Calculated properties

amorphous-phase InGaZnO4, H atom (neighbours Ga at 1.57 Å (which has 3 O); nearest O at 2.46 and 2.60 Å) at an O vacancy holding one H (charge 0; as H on metal; the missing O was bonded to 2 In and 1 Ga; nearest metals Ga at 2.1 Å, Ga at 2.3 Å, In at 2.5 Å, In at 2.7 Å and In at 3.4 Å) by LAK on r2SCAN geometries (remark: not checked against measurements; a learned potential made the glass; it may ionize in a larger cell; this form is never the stable one in HSE06) => Fermi contact term of the ¹H hyperfine interaction 16.7 MHz, weakest principal hyperfine coupling to the hydrogen-1 nucleus 16.1 MHz, principal value of A(¹H) with the second-largest magnitude 16.3 MHz, largest-magnitude principal value of the ¹H hyperfine tensor 17.8 MHz